* CuAl2 [I4/mcm], jump of one host Al atom into a neighboring Al vacancy, 2.85 Å jump with fractional vector 0.18, 0.18, -0.5: r2SCAN (remark: not checked against measurements) energy barrier E_b 0.56 eV